When a vacant O site near the amorphous HfO2/monolayer MoS2 interface (4.2 Å into the amorphous HfO2 from interface 1, at a site bonded to 3 Hf) is calculated with HSE06+D3(BJ) (remark: one site in one model; one charge is only metastable; a lower structure may be missing; this method missed its lab check; includes rebonding), the vertical level above valence band of monolayer MoS2 (charge +1 to +2) is 1.18 eV, the energy gained by relaxing the defect in charge state +2 from the geometry of charge state +1 is 1.56 eV and the configuration coordinate displacement ΔQ for the +2/+1 transition is 11.7 amu^½ Å.

When a Mo vacancy near the interface of h-BN on monolayer MoS2 (3.1 Å into the monolayer MoS2 from interface 2, at a site bonded to 6 S) is calculated with HSE06+D3(BJ) (remark: one site in one model; one charge is only metastable; the carrier is trapped on other atoms nearby; not converged with the cell's size; this method missed its lab check), the vertical level above valence band of monolayer MoS2 (charge -2 to -3) is 2.62 eV, the energy gained by relaxing the defect in charge state -3 from the geometry of charge state -2 is 0.10 eV, the vertical level above valence band of monolayer MoS2 (charge -3 to -2) is 2.47 eV, the energy gained by relaxing the defect in charge state -2 from the geometry of charge state -3 is 0.05 eV and the configuration coordinate displacement ΔQ for the -2/-3 transition is 2.4 amu^½ Å.